Simulation summary

When InAuBaO4 (I4/mcm, #140) is calculated with DFT (r2SCAN), the volume is 18 Å³/atom.

We ran r²SCAN+U on Ti2BeO4 (P21/c, #14) and found that its net moment is 0.1 μB/atom.

We ran DFT (r2SCAN) on Co2MnB (Immm, #71) and found that its shear modulus is 77 GPa and its Young's modulus is 204 GPa.

We ran r²SCAN+rVV10 on MnZrP2S (I4/mmm, #139) and found that its net moment is 0.0 μB/atom.

When Al2ZnNaN3 (P21/c, #14) is calculated with DFT (r2SCAN), the density is 3.80 g/cm³, the energy above competing phases is 32 meV/atom and the cohesive energy is 4.40 eV/atom.

We ran DFT (r2SCAN) on Au4SrS3 (P2/m, #10) and found that its density is 8.34 g/cm³ and its cohesive energy is 3.72 eV/atom.

We ran r²SCAN+rVV10 on ZrCr2ZnSe6 (Pmma, #51) and found that its volume is 22 Å³/atom.

We ran r²SCAN+rVV10 on AgInO5As (C2/c, #15) and found that its net moment is 0.0 μB/atom.